Computed values

one In atom on free-standing monolayer 1H-MoTe2 with O in place of one Te of the upper face by rev-vdW-DF2 on r2SCAN+rVV10 geometries (remark: not checked against measurements) → Eb(top→bottom) through the sheet, referenced to the landing site 3.52 eV, through-layer migration barrier for an atom landing on the lower face, relative to its landing site 2.98 eV
gaseous PbH4, name: lead tetrahydride by ωB97M-V without VV10//ωB97X-D3(BJ) (remark: not checked against measurements) → mean static electronic polarisability 7.20 Å³
the gas-phase reaction W(OH)5 → W(OH)4 + OH by a collision-limit estimate on PBE0-D3(BJ) (remark: not checked against measurements) → upper bound on log10(k∞/s⁻¹) at 200 °C -25.9, upper bound on log10(k∞/s⁻¹) at 300 °C -18.2, upper bound on log10(k∞/s⁻¹) at 400 °C -12.9
the gas-phase dissociation HfCl4(SMe2)⁺ → HfCl3(SMe2)⁺ + Cl by ωB97M-V//ωB97X-D3(BJ) (remark: not checked against measurements) → 0 K dissociation energy 1.88 eV
T-phase (P42/nmc) Hf₀.₅Zr₀.₅O₂ (101) film with 6 layers of metal ions and vacuum on both sides, indexed on a 3.6 × 3.6 × 5.2 Å cell, Hf and Zr in alternate planes, bare, doped with 2 La for Hf and 1 O vacancy per 45 Å² cell, dopants in the middle layers by r2SCAN+rVV10 (remark: not checked against measurements; includes the doped film's leaving its phase) → La dissolution energy from hexagonal-phase La₂O₃, with monoclinic HfO₂ as by-product -0.346 eV per La, vacuum-level step change abs(ΔE_vac(doped) − ΔE_vac(undoped)) 0.48 eV
the reaction CH2CH* → CH2C* + H* on Cu(111) by r2SCAN+rVV10//rev-vdW-DF2 (remark: not checked against measurements) → reaction energy with each species adsorbed separately 0.28 eV
Al replacing Cu at the (101)[010] STGB in θ-CuAl₂, one antisite atom per 0.92 nm² by RPBE (remark: not checked against measurements; a lower structure of the clean boundary exists) → Rice-Wang embrittlement energy per antisite atom, negative if embrittling, antisite atom at the most stable site of either fracture surface -0.42 eV
CNH₂(a) → CNH(a) + H(a) on IrAl(110)-Al/Ir by harmonic transition-state theory on RPBE//rev-vdW-DF2 → log10(kf/s⁻¹) at 200 °C 0.4, log10(kf/s⁻¹) at 300 °C 2.6, log10(kf/s⁻¹) at 400 °C 4.1, common logarithm of the rate constant of the back reaction in s⁻¹ per site, at 300 °C and unit coverages -1.9
the aqueous cleavage of the Ge-Ge bond of Ge(GeH3)2F-GeH3 (a cluster model of germanium) by HF2⁻, 3 further explicit waters, etchant at 1 mol/L, associative path by LC-ωPBE-D3(BJ)/SMD//B3LYP-D4 (remark: this method missed its lab check; in ωB97M-V/SMD it lies below a neighboring minimum, so is no barrier from that side) → Gibbs energy of the second transition state relative to the separated reactants (Ge-F forms, Ge-Ge breaks and H transfer, 25 °C) 145.9 kJ/mol, TS3 free energy referenced to the free reactants (H transfer, 25 °C) 138.4 kJ mol⁻¹
the 180° domain wall on (100) in tetragonal PbTi0.833Hf0.167O3, one random arrangement of 180 sites by r2SCAN+rVV10 → average lead bond length within a domain 2.717 angstrom, average titanium bond length within a domain 1.991 angstrom, average hafnium bond length within a domain 2.085 angstrom, average bond length of Pb at the domain wall 2.841 angstrom, average bond length of Ti at the domain wall 1.995 angstrom, average bond length of Hf at the domain wall 2.079 angstrom
Ti(NMe2)4 adsorbed on Si(111), with one CH3 on each top Si atom, intact molecule, surface coverage 0.87 nm^-2 by r2SCAN+rVV10 → E_def(surface) 0.00 eV, distortion energy of the adsorbate, E_dist,ads 0.04 eV, interaction energy between the distorted adsorbate and distorted surface -0.56 eV, dispersion component of the adsorption energy from the nonlocal correlation functional -0.44 eV
reaction Ru(cymene)(chd)* → Ru(cyclo[C(C(CH3)2)CHCHC(CH3)CHCH])(chd)* + H* on Ru(0001) precovered with 0.6 cymene per nm², 1.59 nm² cell, chd: 1,3-cyclohexadiene, cymene: p-cymene by r2SCAN+rVV10//rev-vdW-DF2 (remark: the same calculation in rev-vdW-DF2 missed its lab check on clean surfaces' barriers) → intrinsic activation energy of the surface step, from the adsorbed reactant 0.25 eV, transition-state destabilisation relative to the clean surface, both energies referenced to the gas (positive = less stable) 0.40 eV